DFT results

Ba3H12Li2Na2Sr (P-4m2), Li_Na^0 defect, cell size N_atoms = 40
functional: HSE06@PBE
computed largest Eg near the Fermi energy: 2.794 eV
computed ε(lowest unoccupied) − ε(highest occupied): 2.794 eV

YSc2AlN4 (P2/m), Sr substituting for Sc (site 2 of 2), 1 in 8
functional: DFT-r2SCAN
remark: doubtful: the cells may differ in a second way, such as a distortion that only some of them made, so their differences needn't come from the stated change
computed largest Eg near the Fermi energy: 0.859 eV